NpP₂IO₈ (P-1) by r²SCAN → volume 19.5 Å³/atom